GGA-PBEsol gives the (10-11) Fe3Ga2 surface in R-3m (d_slab = 13.5 Å) a magnetization M of 1.27 μB/atom.